We ran r²SCAN on a Ga atom (bonded to 4 O at 1.83 to 1.86 Å) (the lower in coupling of 2 such) in amorphous indium gallium zinc oxide with an atomic ratio of In:Ga:Zn = 2:3:1 (defect-free, melt-quenched sample 5) (remark: such values missed their lab check; a learned potential made the glass) and found that its ⁷¹Ga quadrupolar coupling constant C_Q is -15.8 MHz and its asymmetry parameter η of the electric field gradient tensor is 0.54.
When a Ga atom (with a share of the trapped electrons; neighbours O at 1.86, 1.94, 1.98 and 2.26 Å; nearest metal Ga at 2.53 Å; 1.81 Å from the defect) at an O vacancy with one H 3.0 Å away (charge -1; as H on metal; the missing O was bonded to 3 Ga; the metals nearest to the vacant site are Ga at 1.5 Å, Ga at 1.8 Å, Ga at 2.3 Å, Ga at 3.2 Å and Ga at 3.5 Å) in a-Ga2O3 is calculated with LAK on r2SCAN geometries (remark: such values missed their lab check; a learned potential made the glass; metals trap two of the electrons; the sign means little, as η is near 1), the ⁷¹Ga quadrupolar coupling constant C_Q is 13.1 MHz and the asymmetry parameter η of the electric field gradient tensor is 0.92.
We ran LAK on r2SCAN geometries on a Ga atom (bonded to 5 O; 3.89 Å from the defect) at an O vacancy holding two H (charge 0; as two H on metals; the missing O was bonded to 1 In, 1 Ga and 2 Zn; nearest metals Zn at 1.9 Å, Zn at 2.0 Å, In at 2.2 Å, Ga at 2.3 Å and Ga at 3.6 Å) in amorphous indium gallium zinc oxide with an atomic ratio of In:Ga:Zn = 1:4:1 (remark: such values missed their lab check; a learned potential made the glass; includes a lasting rearrangement of the glass) and found that its ⁷¹Ga quadrupolar coupling constant C_Q is -15.8 MHz.
We ran HSE06 on r2SCAN geometries on a Ga atom (bonded to 4 O; 3.69 Å from the defect) at an O vacancy holding one H (charge -1; as H on metal; the missing O was bonded to 3 Ga; nearest metals Ga at 1.6 Å, Ga at 1.8 Å, Ga at 2.5 Å, Ga at 3.4 Å and Ga at 3.6 Å) in amorphous In-Ga mixed oxide with a molar In-to-Ga ratio of 1:5 (remark: such values missed their lab check; a learned potential made the glass; metals trap two of the electrons, and in HSE06 such forms are almost never as stable as charge +1; the sign means little, as η is near 1) and found that its ⁷¹Ga quadrupolar coupling constant C_Q is -16.5 MHz.
When a Ga atom (bonded to 4 O; 3.96 Å from the defect) at an O vacancy with one H 2.2 Å away (charge -1; as H on metal; the missing O was bonded to 2 Ga and 1 Zn; the metals nearest to the vacant site are Ga at 1.4 Å, Ga at 1.6 Å, Zn at 2.4 Å, Ga at 2.7 Å and Zn at 3.1 Å) in amorphous Ga-Zn mixed oxide with a molar Ga-to-Zn ratio of 5:1 is calculated with HSE06 on r2SCAN geometries (remark: such values missed their lab check; a learned potential made the glass; metals trap two of the electrons), the ⁷¹Ga quadrupolar coupling constant C_Q is -25.5 MHz.
We ran HSE06 on r2SCAN geometries on a Ga atom (bonded to 5 O; 3.39 Å from the defect) at an O vacancy (charge 0; the missing O was bonded to 1 In and 2 Ga; nearest metals Ga at 1.5 Å, In at 1.9 Å, Ga at 2.2 Å, Ga at 3.4 Å and Ga at 3.5 Å) in amorphous In-Ga-Zn oxide (In:Ga:Zn = 3:2:1) (remark: such values missed their lab check; a learned potential made the glass; the sign means little, as η is near 1) and found that its ⁷¹Ga quadrupolar coupling constant C_Q is 17.4 MHz.
When a Ga atom (bonded to 4 O; to 5 O without the defect; 2.80 Å from the defect) at interstitial H (charge -1; as a hydroxyl; nearest metals Ga at 2.4 Å, Zn at 2.7 Å, Ga at 2.8 Å, Ga at 3.0 Å and Ga at 3.0 Å) in amorphous Ga-Zn oxide (Ga:Zn = 2:1) is calculated with LAK on r2SCAN geometries (remark: such values missed their lab check; a learned potential made the glass; metals trap two of the electrons), the ⁷¹Ga quadrupolar coupling constant C_Q is -18.1 MHz.
When a Ga atom (bonded to 4 O; 2.88 Å from the defect) at an O vacancy (charge 0; the missing O was bonded to 3 Ga; nearest metals Ga at 1.6 Å, Ga at 1.7 Å, Ga at 2.3 Å, Ga at 2.9 Å and Ga at 3.1 Å) in amorphous In-Ga mixed oxide with a molar In-to-Ga ratio of 1:2 is calculated with r²SCAN (remark: such values missed their lab check; a learned potential made the glass), the ⁷¹Ga quadrupolar coupling constant C_Q is -19.7 MHz and the asymmetry parameter η of the electric field gradient tensor is 0.70.
We ran HSE06 on r2SCAN geometries on a Ga atom (bonded to 4 O; 3.54 Å from the defect) at an O vacancy (charge +2; the missing O was bonded to 1 In, 2 Ga and 1 Zn; nearest metals In at 2.2 Å, Ga at 2.3 Å, Ga at 2.3 Å, Zn at 2.4 Å and Ga at 3.2 Å) in amorphous indium gallium zinc oxide with an atomic ratio of In:Ga:Zn = 1:2:1 (remark: such values missed their lab check; a learned potential made the glass; includes a lasting rearrangement of the glass) and found that its ⁷¹Ga quadrupolar coupling constant C_Q is 15.6 MHz.